[r2SCAN ΔSCF on HSE06 geometries] nitrided SiO2 on Si0.75Ge0.25(110) strained to Si, Si atom (bonded to 4 O at 1.62 to 1.66 Å; 4.8 Å into the amorphous SiO2 from the interface) in a stack (remark: atoms' shifts narrowly missed their lab check; one small model of the interface; the frozen core made Si's shifts 12% too large in test molecules; includes this model's interface dipole): core-level Si 2p binding-energy shift (relative to the mean line inside the Si0.75Ge0.25) = 4.13 eV
[r2SCAN-D4/SMD//B3LYP-D4 with no outer waters] aqueous conversion of [In(SO3)(H2O)5]⁺ (pentagonal bipyramidal, singlet, ligand bound by 2 O) to [In(HSO3)(OH)(H2O)4]⁺ (octahedral, singlet, ligand bound by 1 O, protonated at O), balanced by liquid water; ligand, in any protonation state: sulfite (remark: not checked against measurements): standard Gibbs energy change at 25 °C = 12.9 kJ/mol